Simulation summary

[TASK on r2SCAN geometries] β-Ga2O3 (C2/m) with Re on 4.17% of the Ga sites (1.6×10²¹ cm⁻³), periodic array of neutral dopants, site beside 6 O, at the undoped r2SCAN lattice, site symmetry m, no spin-orbit coupling (remark: not checked against measurements; dopant states pin the Fermi level, so the carrier count is an estimate): calculated average energy of the spin-majority Re d gap state, referenced to the valence-band maximum = 3.00 eV, calculated E_min(Re d, majority spin, gap) − E_VBM = 2.78 eV, calculated top of the majority-spin Re d level in the gap above the valence band edge = 3.22 eV, filling of the majority-spin Re d level in the gap = 100 %, Re contribution to the Re d level within the band gap, majority-spin channel = 79 %